Calculated properties

1. Sc2W2C3 [C2/m], (001) surface, 15.5 Å film: r²SCAN+SOC (remark: doubtful: it includes the strain energy of another functional's geometry) surface energy σ 2.3 J m⁻²
2. RbCl2 [I4/mmm], (100) surface, 9.0 Å film: SevenNet-l3i5+D3(BJ) (machine-learned potential) surface energy σ 0.3 J m⁻²
3. IrPTe (001) surface [No. 14], t_film = 6.0 Å: N12-SX (remark: doubtful: it includes the strain energy of another functional's geometry) surface energy σ 1.2 J m⁻²
4. Nb2TiVO8 [Cmmm], (100) surface, 9.9 Å film: HSE (remark: doubtful: it includes the strain energy of another functional's geometry) surface energy σ 1.2 J m⁻²
5. TiNi5Cu2 [I4/mmm], (100) surface, 5.4 Å film: EAM (force field) surface energy σ 1.7 J m⁻²
6. Sr4SbTe2Cl (100) surface [No. 139], t_film = 13.0 Å: HSE surface energy σ 0.3 J m⁻²
7. ScHfCoZn [P4mm], (110) surface, 6.7 Å film: r²SCAN+rVV10 (remark: doubtful: it includes the strain energy of another functional's geometry) surface energy σ 2.0 J m⁻²
8. BeCd3S2Te2 (11-20) surface [No. 160], t_film = 6.3 Å: HSE12 (remark: doubtful: it includes the strain energy of another functional's geometry) surface energy σ 0.3 J m⁻²
9. Mg6PtAg2 [P-3m1], (10-11) surface, 11.0 Å film: HSE (remark: doubtful: it includes the strain energy of another functional's geometry) surface energy σ 0.9 J m⁻²
10. MgTiO3 [P-1], (100) surface, 5.0 Å film: GGA-PBEsol surface energy σ 0.7 J m⁻²
11. Nb6CP2 (110) surface [No. 12], t_film = 9.5 Å: SevenNet-l3i5 (machine-learned potential) surface energy σ 2.5 J m⁻²
12. CaPtAl (10-10) surface [No. 189], t_film = 17.8 Å: GGA-PBEsol surface energy σ 1.1 J m⁻²